Computed values

Within r²SCAN, a substitutional Pb impurity at the Bi site in Bi3 In3 Se8 (R-3m, no. 166) (site fraction 1/6) is found to have an electronic density of states near the Fermi level (within about 0.4 eV) of 0.198 states/eV per atom.

Ca2Rh3P (R-3m) was studied in HSE06, where its electronic density of states near the Fermi level (within about 0.4 eV) equals 0.358 states/eV per atom.

A neutral Cu monovacancy (site 2 of 3) in Ca2 Cu9 Y1 (C2/m, no. 12) (36-atom simulation cell) was studied in HSE06, where its electronic density of states near the Fermi level (within about 0.4 eV) equals 0.413 states/eV per atom.

Ga1 In3 La3 Zn8 (P1, no. 1) (large pair separation) was studied in PBEsol, where its electronic density of states near the Fermi level (within about 0.4 eV) equals 0.428 states/eV per atom.

A substitutional S impurity at the P site in P2 Rh3 (C222, no. 21) (site fraction 1/12) was studied in r²SCAN+D3(BJ), where its electronic density of states near the Fermi level (within about 0.4 eV) equals 0.463 states/eV per atom.

Within HISS, a substitutional In impurity at the Au site in Au2 Pt1 Zn1 (P4/mmm, no. 123) (site fraction 1/16) is found to have an electronic density of states near the Fermi level (within about 0.4 eV) of 0.161 states/eV per atom.

Zr6N5 (C2/m) was studied in HSE06, where its electronic density of states near the Fermi level (within about 0.4 eV) equals 0.311 states/eV per atom.

A neutral Sr monovacancy (site 2 of 2) in Al2 O9 Sr3 Ti1 (P-3m1, no. 164) (45-atom simulation cell) was studied in optB88-vdW, where its electronic density of states near the Fermi level (within about 0.4 eV) equals 0.689 states/eV per atom.

Within LAK, a substitutional Be impurity at the Sn site in A15 Ta3Sn (doped with 25% beryllium) (remark: doubtful: the average over energy may be far from the value at the Fermi level itself, and can even change the other way) is found to have an electronic density of states near the Fermi level (within about 0.4 eV) of 0.921 states/eV per atom.

Within r²SCAN+D3(BJ)-ATM, Ga6 Ti1 (P63/mmc, no. 194) is found to have an electronic density of states near the Fermi level (within about 0.4 eV) of 0.370 states/eV per atom.

Neutral Ba on the Ag site (site 2 of 3) in Ag4 Ba2 Bi1 Sn3 (P-4m2, no. 115) (30-atom simulation cell) was studied in HSE06, where its electronic density of states near the Fermi level (within about 0.4 eV) equals 0.395 states/eV per atom.

A substitutional Hf impurity at the Al site (site 2 of 2) in D022 vanadium trialuminide (site fraction 1/27) was studied in MS1, where its electronic density of states near the Fermi level (within about 0.4 eV) equals 0.260 states/eV per atom.

Within N12, Ga1 Ge1 Mn1 (P4/nmm, no. 129) is found to have an electronic density of states near the Fermi level (within about 0.4 eV) of 0.642 states/eV per atom, a spin polarisation in the vicinity of the Fermi level of -12.14 % and a maximum site-projected spin moment of 2.219 μ_B. Experimentally, Ga1 Ge1 Mn1 (P4/nmm) has an ordered moment of 1.66 μB (Cu2Sb type, for Mn, M(I) site).

Within PBEsol, Ag1 Au8 Pd2 (C2/m, no. 12) is found to have an electronic density of states near the Fermi level (within about 0.4 eV) of 0.315 states/eV per atom.

Within r²SCAN+D3(BJ)-ATM+SOC, Al1 V3 W2 (P4/mmm, no. 123) (remark: doubtful: the average over energy may be far from the value at the Fermi level itself, and can even change the other way) is found to have an electronic density of states near the Fermi level (within about 0.4 eV) of 0.768 states/eV per atom.

Ca5LaAg4Ga2 (Cmmm) (close pair) was studied in r²SCAN, where its electronic density of states near the Fermi level (within about 0.4 eV) equals 0.647 states/eV per atom.

Mo12 Pb1 Rh3 (Fm-3, no. 202) was studied in MS-PBEl, where its electronic density of states near the Fermi level (within about 0.4 eV) equals 0.921 states/eV per atom.

Within HISS, a substitutional Ir impurity at the Ru site in Mo1 Ru1 V2 (P4/mmm, no. 123) (site fraction 1/8) is found to have an electronic density of states near the Fermi level (within about 0.4 eV) of 0.419 states/eV per atom.

Within r²SCAN, a neutral Nb monovacancy (next to 8 Mn) in Fe1 Mn3 Nb4 (Pmmm, no. 47) (32-atom simulation cell) (remark: doubtful) is found to have an electronic density of states near the Fermi level (within about 0.4 eV) of 0.656 states/eV per atom, a spin polarisation in the vicinity of the Fermi level of 32.92 %, a net μ_spin per cell of 1.011 μ_B and a maximum site-projected spin moment of 1.530 μ_B.

C11b Cr2Al was studied in SCAN+rVV10, where its electronic density of states near the Fermi level (within about 0.4 eV) equals 0.699 states/eV per atom.

Zn1 Zr5 (P4/mmm, no. 123) was studied in LDA, where its electronic density of states near the Fermi level (within about 0.4 eV) equals 1.102 states/eV per atom.

Cr3 Mn3 Ru1 V1 (Pmmm, no. 47) was studied in PBEsol (remark: doubtful), where its electronic density of states near the Fermi level (within about 0.4 eV) equals 1.034 states/eV per atom, its spin polarisation in the vicinity of the Fermi level equals 38.10 %, its modulus of rigidity (Hill average) equals 86.88 GPa, its aggregate Young's modulus Y (VRH) equals 226.3 GPa, its maximum phonon frequency at Γ (simulation cell) equals 326.2 1/cm and its maximum site-projected spin moment equals 2.328 μ_B.

Within r²SCAN+SOC, a neutral Al monovacancy in Al1 Ir1 Mo4 Nb2 (Pm, no. 6) (32-atom simulation cell) is found to have an electronic density of states near the Fermi level (within about 0.4 eV) of 0.941 states/eV per atom.

Within PBEsol, Zr substituting for Y in CrB-type YSi (Cmcm) (1 in 16) is found to have an electronic density of states near the Fermi level (within about 0.4 eV) of 0.533 states/eV per atom.